Simulation summary

Formula; System; Method; Remark; Shortest distance from the molecule's Cl to the surface's W [Å]; Shortest distance from the molecule's Hf to the surface's W [Å]; Height of the precursor's Hf above the undisturbed layer's top heavy atom [Å]; Net Bader charge of the adsorbed molecule [e]
bare W(110); "HfCl4 adsorbed on a full inhibitor layer of dichlorodimethylsilane (bound by SiMe2Cl2 → SiC2H6* + 2 Cl*; 2.0 per nm²), less one molecule per cell,, 1.48 nm² cell"; r²SCAN+rVV10; the inhibitors move aside, over an unknown barrier; 2.51; 2.79; -1.2; -0.71